Computed values

Formula, Symmetry, Case, Method, Remark, Result, experiment
ordered Hf0.5Ti0.5SeTe, P3m1, -, rev-vdW-DF2, -, volume 26.5 Å³/atom, -
SrSc2PbO6, P4/mmm, -, PBEsol, -, density of states within about 0.2 eV of the Fermi level 0.972 states/eV per atom, -
PbSnNb2O6, P4/mmm, -, PBE, -, density of states within about 0.2 eV of the Fermi level 0.409 states/eV per atom, -
Ca3SSe2, P-6m2, P-6m2 order with 25% unlike pairs, PET-MAD-S 1.6+D3(BJ) (machine-learned potential), -, energy of formation -2.36 eV/atom, -
ordered In0.5Ga0.5Bi, P3m1, -, PET-OMat-S (machine-learned potential), -, lowest optical phonon at the zone centre (negative if imaginary) 21.84 cm⁻¹, -
In3PAs2, Imm2, -, LDA, -, energy of formation -0.20 eV/atom, -
InGa5As5Sb, P3m1, -, r2SCAN, -, volume 24.7 Å³/atom, -
CdMn2ZnS4, Pm, -, MACE-MPA-0 (machine-learned potential), not the ground state, bulk modulus 50 GPa, -
NaAgS, Pnma, -, PBE, -, lowest optical phonon at the zone centre (negative if imaginary) 26.88 cm⁻¹, -
TiTaGe2, Cmmm, -, PET-OMat-S (machine-learned potential), -, volume 16.7 Å³/atom, -
ordered In0.75Ga0.25Te0.5Se0.5, P3m1, -0.8% biaxial strain in the (0001) plane, PBE+D3(BJ), -, "energy relative to the unstrained cell 0.993 meV/atom; mean in-plane stress, positive in tension -0.597 GPa", -
ordered CdS0.5Te0.5, P3m1, +3% biaxial strain in the (0001) plane, PBEsol, doubtful: the gap is so narrow that the bands may be crossed or inverted, calculated smallest direct gap 0.117 eV, -
cubic ScPb2TaO6, Fm-3m, -, r2SCAN, -, mean electron mass 0.29 m_e, -
ordered Si0.125Ge0.875, P-43m, -1% biaxial strain in the (001) plane, MS2, -, volume 22.2 Å³/atom, -
Pb2TiSnO6, Pmm2, +1.12% shear strain between [100] and [001], PBEsol, -, mean distance to the nearest neighbour 2.027 Å; shortest distance from Pb to its first shell of neighbours 2.446 Å; longest distance from Pb to its first shell of neighbours 3.022 Å, -
Li2PdH4, I4/mmm, -, HSE06@PBE, -, calculated smallest direct gap 3.314 eV, -
SnSi2CGe2, P3m1, -1% uniaxial strain along [0001], r2SCAN, -, mean transverse strain 0.172 %, -
ZrTi2MoSi8, C222, -, SevenNet-0 (machine-learned potential), -, bulk modulus 148 GPa, -
zinc-blende GaAs, F-43m, -1% biaxial strain in the (001) plane, GW (G₀W₀@PBE), -, calculated band gap 0.93 eV, "unstrained GaAs (sphalerite, F-43m): band gap = 1.43 eV (at Γ)"
MoRu, P-6m2, at 5 GPa, PBEsol, -, volume 14.1 Å³/atom, -
Sr4V3O10, I4/mmm, -0.5% biaxial strain in the (001) plane, SevenNet-l3i5 (machine-learned potential), -, "energy relative to the unstrained cell 0.289 meV/atom; mean in-plane stress, positive in tension -0.713 GPa", -
TiSiC2, R3m, +1% biaxial strain in the (0001) plane, r2SCAN, without LO-TO splitting, top optical phonon 761 cm-1, -
AgSbF4, Cmmm, -, GW (G₀W₀@PBE), -, calculated smallest direct gap 4.190 eV, -
B1 YN, -, -, PBE+D3(BJ), -, calculated band gap 0.17 eV, band gap = 1.5 eV